CsBeNbO4 (F-43m) by r²SCAN+rVV10 => average volume per atom 18.3 Å^3/atom
tetragonal NaAlO2 (No. 129) by r2SCAN meta-GGA => average volume per atom 12.0 Å^3/atom
rhombohedral K2LiAlH3F3 (No. 166) by r²SCAN+rVV10 => average volume per atom 11.7 Å^3/atom
tetragonal Ti2NbSb (No. 131) by r2SCAN meta-GGA => average volume per atom 18.0 Å^3/atom